| formula | symmetry | method | remark | calculated largest spacing between adjacent energy levels near the Fermi level [eV] |
|---|---|---|---|---|
| VZnSc₂O₆ | P1 | DFT (r2SCAN) | doubtful | 1.729 |